According to r2SCAN meta-GGA, the InAlAs2(110)/ScIr interface has an interfacial energy of 0.50 J m⁻².

At the r2SCAN+rVV10 with HSE06 band edges level, rhodium(111)/tantalum pentoxide (111) shows an n-SBH of 1.36 eV.

At the r2SCAN meta-GGA level, the AlGaSb2(001)/nickel germanide interface shows an interfacial energy of 0.78 J m⁻².

According to r2SCAN+rVV10 with HSE06 band edges, F-43m AlAs(110) on F-43m AlP(110) has an Ev(AlAs) - Ev(AlP) of 0.72 eV.

According to r2SCAN+rVV10 with HSE06 band edges, a P42/nmc hafnium oxide (001)/Pbca palladium disulfide (001) stack has an Ev(HfO2) - Ev(PdS2) of -3.56 eV and an Ec(HfO2) - Ec(PdS2) of 1.83 eV.

According to r2SCAN+rVV10, P6/mmm YCu5(0001)/I41/amd yttrium phosphate (110) has a shortest film–substrate distance of 2.24 Å and an interface dipole of 0.25 eV.

According to r2SCAN+rVV10, niobium(110)/Ta-terminated Ta2AlC(0001) has an interface spacing of 2.45 Å.

According to r2SCAN+rVV10, a titanium(11-20) contact to monolayer lead iodide (remark: the sheet didn't stay whole) has a Wad (unrelaxed) of 2.688 J m⁻², an interface distance d of 2.055 Å, a WF of the contact of 3.350 eV and a change in E_vac after adding the 2D layer of 1.689 eV.

At the r2SCAN+rVV10 level, P63/mmc carbon(0001)/I4/mmm bismuth oxyselenide (112) (remark: this method failed a lab check: work of separation) shows a work of separation per unit area of 0.35 J m⁻².

According to HSE06 with spin–orbit coupling, the ZnxMg1−xSe (x = 0.4375)–Cd0.8125Mg0.1875S0.5Se0.5 heterointerface, (110) orientation, at the in-plane lattice constant of InP has an Ec(Cd0.8125Mg0.1875S0.5Se0.5) - Ec(Zn0.4375Mg0.5625Se) of -0.655 eV, an Ev(Zn0.4375Mg0.5625Se) - Ev(Cd0.8125Mg0.1875S0.5Se0.5) of -0.097 eV, a calculated band gap Eg of Zn0.4375Mg0.5625Se of 2.787 eV and a calculated band gap Eg of Cd0.8125Mg0.1875S0.5Se0.5 of 2.036 eV.

At the r2SCAN+rVV10 level, Fm-3m diiridium phosphide (111)/Fm-3m beryllium carbide (111) shows a shortest film–substrate distance of 2.23 Å and an interface dipole of 1.69 eV.

At the r2SCAN meta-GGA level, VPd2 on ZnS(001) shows an interfacial energy of 1.01 J m⁻².

At the r2SCAN meta-GGA level, the 4H-SiC(000-1)/ruthenium diboride interface shows an interfacial energy of 1.81 J m⁻².

According to r2SCAN meta-GGA, the c-BN(110)/CaPb3 interface has an interfacial energy of 2.88 J m⁻².

According to r2SCAN+rVV10, Pmc21 AlGaN2(010) [wurtzite (10-10)] on Ia-3 Sc2O3(100) has a work of separation per unit area of 1.40 J m⁻², a shortest film–substrate distance of 1.90 Å and an interface dipole of 1.56 eV.

According to HSE06 hybrid DFT, La in place of Ti at the interface of TiSi(010) on Si(110) (1.59×10¹⁴ per cm²) (remark: a lone dopant may differ; an idealized interface; the same calculation in r2SCAN failed its lab check) has an electron Schottky barrier height shift, doped minus undoped of -0.18 eV.

At the r2SCAN+rVV10 level, I41/amd Sn(101) on Pm-3m Ba3SnO(111) shows a work of separation per unit area of 1.44 J m⁻², a shortest film–substrate distance of 3.05 Å and a work function difference (Sn minus Ba3SnO) of 1.80 eV.

According to r2SCAN with hybrid band edges, after melting in r2SCAN, germanium covered by amorphous Y0.9Hf0.1O1.55 (remark: this method failed its lab check) has an Ec(Y0.9Hf0.1O1.55) - Ec(Ge) of 2.352 eV and an Ev(Ge) - Ev(Y0.9Hf0.1O1.55) of 2.776 eV.

According to r2SCAN+rVV10, P6/mmm TiB2(10-11) on I-42d CdSnP2(110) (remark: this method failed a lab check: work of separation) has a work of separation per unit area of 1.97 J m⁻².

According to r2SCAN+rVV10, Pm-3m ZrIr3(111)/Pnna bismuth niobate (010) (remark: this method failed a lab check: work of separation) has a work of separation per unit area of 1.49 J m⁻².

At the r2SCAN+rVV10 level, Fm-3m lead(110)/Cc Cu2SiS3(010) shows a shortest film–substrate distance of 2.73 Å and an interface dipole of -1.27 eV.

At the r2SCAN+rVV10 with HSE06 band edges level, ruthenium(0001)/sodium tantalate (120) shows an n-SBH of 0.62 eV.

At the r2SCAN+rVV10 with HSE06 band edges level, molybdenum(110)/yttrium fluoride (001) shows an n-SBH of 3.69 eV.

At the r2SCAN meta-GGA level, Se incorporated on Ge or Si sites at the SiO2/Si0.75Ge0.25(001) heterojunction interface (0.83×10¹⁴ atoms/cm²) (remark: another sort of site lies lower; an idealized interface; this method failed its lab check) shows an E_seg (relative to bulk Si0.75Ge0.25) of 0.10 eV and an electron potential energy step due to the dopant, SiO2 side minus Si0.75Ge0.25 side of 0.13 eV.

At the r2SCAN with HSE06 band edges level, TiSi on Si(001), with segregated Mo (remark: this method failed its lab check) shows an n-SBH of 0.45 eV and a p-SBH of 0.67 eV.

At the r2SCAN+rVV10 level, nickel monoaluminide (110)/titanium monosilicide (001) shows an interface separation energy of 2.86 J m⁻², a min(W_sep, 2γ_metal) of 2.86 J m⁻², a Young's contact angle of 64 degrees and an interface spacing of 1.78 Å.

According to r2SCAN meta-GGA, a Sb3Be/amorphous silica gate stack (remark: a learned potential made the glass) has an effective work function of the metal on the dielectric of 3.985 eV, a workfunction of the detached gate metal of 4.200 eV and a W_sep (unrelaxed) of 0.265 J m⁻².

At the r2SCAN+rVV10 with HSE06 band edges level, P21/c Ba3P14(011) with a Pnma ZrPtGe(001) overlayer (remark: this method failed a lab check: a barrier's change between two metals on one substrate) shows an n-SBH of 0.87 eV and a p-SBH of 1.57 eV.

According to r2SCAN+rVV10 with HSE06 band edges, P-3m1 MgO2H2(0001) with an Im-3m lithium(111) overlayer (remark: this method failed a lab check: a barrier's change between two metals on one substrate) has an n-SBH of 0.58 eV and a p-SBH of 5.97 eV.

At the r2SCAN+rVV10 with HSE06 band edges level, F-43m BeSe(110) on I-42d CuAlS2(110) shows an Ev(BeSe) - Ev(CuAlS2) of -0.13 eV.

At the r2SCAN+rVV10 with HSE06 band edges level, an iridium(111) contact to monolayer MoSi2N4 (remark: this method failed a lab check: a barrier's change between two contacts, against spectra) shows an n-SBH of 1.191 eV and a p-SBH of 1.186 eV.

At the r2SCAN with HSE06 band edges level, the c-BN(001)/titanium hydride interface (remark: this method failed its lab check) shows an n-SBH of 2.80 eV and a p-SBH of 2.98 eV.